r2SCAN+U predicts that tetragonal Cr3O4 (#141) has an energy above hull of 81 meV/atom and a density of 5.02 g/cm³.